First-principles data

When HgAg2SiSeTe3 [Cm] is calculated with HSE06, the electron effective mass is 0.11 m_e.
When SrHN [I4mm] is calculated with OFR2, the electron effective mass is 0.31 m_e.
We ran MS2 on Ga2InP2Sb [Imm2] and found that its electron effective mass is 0.07 m_e.
When Pb2BaS3 [P-3m1] is calculated with r²SCAN, the electron effective mass is 0.27 m_e.
When Ga5P3AsSb [R3m] is calculated with r²SCAN (remark: doubtful: the gap is so narrow that the bands may be inverted), the electron effective mass is 0.17 m_e.
When Hf2BiKO6 [P4mm] is calculated with r²SCAN, the electron effective mass is 1.37 m_e.
We ran PBEsol+D3(BJ) on KTlF2 [R-3m] and found that its electron effective mass is 0.60 m_e.
We ran PBEsol on CdSiCl6 [R-3] and found that its electron effective mass is 0.45 m_e.
When Al2In2AsSb3 [Pmm2] is calculated with rev-vdW-DF2 (remark: doubtful: the gap is so narrow that the bands may be inverted), the electron effective mass is 0.03 m_e.
When Ga5P2Sb3 [I-4m2] is calculated with r²SCAN, the electron effective mass is 0.06 m_e.
We ran r2SCAN+rVV10 on BiTl2CsF6 [R3] and found that its electron effective mass is 0.94 m_e.
When HgMg3S2Te2 [R3m] is calculated with r²SCAN, the electron effective mass is 0.15 m_e.